{"formula": "cotunnite-type calcium hydride(100) surface", "case": "film thickness 14.8 Å", "xc": "HSE06@PBE", "conduction band minimum below the vacuum level [eV]": 1.66}
{"formula": "monoclinic CdMnTe₂", "sg": "Cm", "case": "neutral tellurium vacancy defect (next to 3 Cd and 1 Mn), periodic cell with 32 atoms", "xc": "DFT (r2SCAN)", "total magnetic moment per cell [Bohr magnetons]": 0.000, "max. atomic spin moment m_s [Bohr magnetons]": 4.342}
{"formula": "orthorhombic WMo₃S₈", "sg": "Pmm2", "case": "neutral molybdenum vacancy defect (site 3 of 3), periodic cell with 24 atoms", "xc": "vdW-DF", "remark": "doubtful: the moment doesn't fit the electron count, so bands are partly filled on this k-mesh", "total magnetic moment per cell [Bohr magnetons]": 1.843, "max. atomic spin moment m_s [Bohr magnetons]": 0.269}
{"formula": "monoclinic Ni₃Sn₄(110) surface", "sg": "C2/m", "case": "film thickness 3.9 Å", "xc": "DFT (PBE)", "average nearest-neighbor distance [Å]": 2.540, "film thickness (nucleus to nucleus) [Å]": 2.764, "minimum distance between any two atoms [Å]": 2.473}
{"formula": "tetragonal Ti₂AuCu", "sg": "P4mm", "xc": "DFT (PBEsol)", "mean atomic volume [Å³ per atom]": 15.1}
{"formula": "orthorhombic Sr2Si", "sg": "Pnma", "case": "(010) surface, 10.3 Å film", "xc": "DFT (PBEsol)", "conduction band minimum below the vacuum level [eV]": 2.51}
{"formula": "orthorhombic RhCo₂(010) surface", "sg": "Immm", "case": "film thickness 3.6 Å", "xc": "DFT (PBE)", "net magnetic moment μ [Bohr magnetons per atom]": 1.62}
{"formula": "Li3InGa", "sg": "R3m", "xc": "PET-OMAD-S (machine-learned potential)", "lowest q = 0 optical phonon frequency ν_opt (minus sign if imaginary) [cm⁻¹]": 116.0}